First-principles data

Formula  Space group  Method  Result
Mg4Au5Ga  P4/mmm  r²SCAN  crystal density 11 g/cm3
K2MgSnSe4  I-42m  r2SCAN+rVV10  Pugh ratio (K/G) 1.59; longitudinal sound velocity 3.46 km/s; shear-wave speed cs 2.02 km/s; mean sound velocity vm 2.25 km/s; ΘD 221 K; minimum lattice thermal conductivity 0.46 W m-1 K-1